First-principles data

Q: What does DD-PBE0 on HSE06 geometries give for iron on the aluminum site in α-Al2O3 (charge 0, spin 5/2, about C3 symmetry, nucleus: O with 3 Al at 1.84 to 1.97 Å and 1 Fe at 1.92 Å, 1.92 Å from the atom with the most spin, mean of 3 alike)?
A: The isotropic ¹⁷O HFCC is -11.8 MHz, the ¹⁷O dipolar hyperfine coupling T (A∥ = a_iso + 2T) is -2.59 MHz, the e²qQ/h for ¹⁷O is 2.17 MHz and the atomic spin population (Voronoi partitioning) is 0.122 electrons.

Q: What does RPBE on r2SCAN+rVV10 geometries give for a short-circuited Ta(001)/Hf0.5Zr0.5O2(001)/Ta(001) capacitor with the film in the ferroelectric Pca2_1 phase (single-domain cation-ordered film of 8 cation layers, sharp interfaces, bcc Ta electrodes strained to the film lattice, P relative to cubic fluorite) (remark: not checked against measurements)?
A: The out-of-plane electric field E_film (negative if opposed to the polarization P) is -1.7 MV/cm.

Task: estimate the HSE06+rVV10 on r2SCAN+rVV10 geometries result for one Fe atom on free-standing monolayer 1T-HfSe2 with two Se vacancies, one in each face and as close as they can be (where it lands, in a periodic sheet of 46 atoms) (remark: the spin state depends on the k-mesh).
Answer: absolute HOMO level on the vacuum scale, atom side -5.00 eV and lowest unoccupied level relative to vacuum on the atom side -4.70 eV

Task: estimate the RPBE//rev-vdW-DF2 result for splitting of chemisorbed Si2H6 into adsorbed SiH3SiH2 and a hydrogen adatom on Si-terminated MoSi2(112) with the tetragonal structure.
Answer: apparent activation energy relative to the gas-phase reactant 0.68 eV

Q: What does ωB97X-D3(BJ) give for gaseous IF6 (name: iodine hexafluoride)?
A: The I partial atomic charge (Hirshfeld) is 1.02 e, the Hirshfeld charge on each F atom is -0.17 e, the Hirshfeld spin population on the I atom is 0.16 and the Hirshfeld atomic spin population of each F is 0.14.

Task: estimate the DFT-PBEsol result for the band of the Ru-C stretch of CH bonded to two C and Ru (one mode per cell) at the reacting site after the step O-H* + RuCp2 → O-Ru(C5H5)* + CpH on α-cristobalite SiO2(101) with 4.9 single silanols per nm² (1.6 nm² cell) (remark: such values missed their lab check in r2SCAN+rVV10; the product may have lower forms; less sure, as it couples to atoms that were held).
Answer: wave number (harmonic) 463 1/cm

Task: estimate the LAK on r2SCAN geometries result for an In atom (bonded to 6 O; 3.09 Å from the defect) at interstitial H (charge -1; as H on metal; nearest metals Ga at 1.6 Å, Zn at 2.3 Å, Zn at 2.5 Å, In at 3.1 Å and Ga at 3.1 Å) in amorphous InGaZnO4 (cooled at 270 K/ps) (remark: such values missed their lab check, which had only other elements; a learned potential made the glass; usually not the lowest form at this charge).
Answer: ¹¹⁵In NQCC (C_Q) 359 MHz

Q: What does DFT-HSE06 give for w-GaN:Yb with Yb at 25% of cation sites (zero external stress, random alloy modelled by one Ga36Yb12N48 SQS, no domain walls) (remark: the same calculation in r2SCAN+rVV10 missed its lab check)?
A: The piezo coefficient d33 is 9.9 pm/V, the piezo coefficient d31 is -4.2 pm/V, the piezo coefficient d15 is -3.7 pm/V and the effective piezoelectric coefficient d33,f of a clamped film along c is 6.10 pm/V.

Q: What does ωB97X-D3(BJ) give for gaseous SiHClBrI (name: bromochloroiodosilane)?
A: The Si partial atomic charge (Hirshfeld) is 0.27 e, the H partial atomic charge (Hirshfeld) is -0.05 e, the Cl partial atomic charge (Hirshfeld) is -0.10 e, the Br partial atomic charge (Hirshfeld) is -0.08 e and the I partial atomic charge (Hirshfeld) is -0.04 e.

Q: What does r2SCAN ΔSCF on r2SCAN+rVV10 geometries give for a surface Zr atom (bonded to 6 O, and to Cl of the adsorbate; 1.6 Å below the adsorbate-free surface's top heavy atom; one of 2 alike) beside the adsorbed product of the step O-H* + SiCl4 → O-SiCl3* + HCl on hydroxylated m-ZrO2(-111) slab with 4.5 bridge-bonded OH per nm² of surface (coverage = 0.75/nm2) (remark: its lab check passed, but had no case like this; the product may have lower forms; less sure for a transition metal in a compound)?
A: The Zr 3d5/2 chemical shift referenced to the substrate's own Zr 3d5/2 line is -0.01 eV, the initial-state contribution to the Zr 3d5/2 core-level shift relative to the substrate peak is -0.07 eV and the final-state term of ΔEB(Zr 3d5/2) relative to the substrate peak is 0.06 eV.

Q: What does transition-state theory with Eckart tunneling on ωB97M-V//ωB97X-D3(BJ) give for the gas-phase protolysis MoH2Cp2 + HI → MoH2CpI + CpH (remark: this method missed its lab check on rates)?
A: The decadic logarithm of the fraction of reactive collisions in the infinite-pressure limit at 100 °C is -17.5, the decadic logarithm of the fraction of reactive collisions in the infinite-pressure limit at 200 °C is -14.6, the decadic logarithm of the fraction of reactive collisions in the infinite-pressure limit at 300 °C is -12.8 and the decadic logarithm of the fraction of reactive collisions in the infinite-pressure limit at 400 °C is -11.5.

Task: estimate the PBEsol on r2SCAN geometries result for a single Co impurity in hydrogenated a-SiC with 42% H (averaged over the lowest-energy site in each cell) (remark: not checked against measurements; the glass is a bond-switching model; this method may prefer other sites; charge or spin leaves the guest in some cells; inside a band).
Answer: transition level ε(+1/+2) measured from the VBM -0.41 eV